Q: What does PET-OMat-S (machine-learned potential) give for TaMnNiAl (F-43m)?
A: The volume is 13.4 Å³ per atom.

Q: What does PET-OMat-S (machine-learned potential) give for ordered PbCdS1.75Se0.25 (Cm)?
A: The volume is 30.3 Å³ per atom.

Q: What does PET-OMAD-S (machine-learned potential) give for InGa3Al2N6 (P3m1)?
A: The volume is 11.7 Å³ per atom.

Q: What does PBE+U give for Fe4Sn2O9F2 (C2/m)?
A: The volume is 13.6 Å³ per atom.

Q: What does DFT (PBE) give for HfTi2O6 (C2)?
A: The volume is 21.2 Å³ per atom.

Task: estimate the GFN1-xTB (tight binding) result for B4PN3 (P-43m).
Answer: volume 7.4 Å³ per atom

Q: What does DFT (PBE) give for Nb3TiC3Si (P3m1)?
A: The volume is 12.4 Å³ per atom.

Q: What does PET-MAD-S 1.6 (machine-learned potential) give for PdCoOS (R3m) ((11-20) plane strained biaxially by -1%)?
A: The volume is 12.5 Å³ per atom.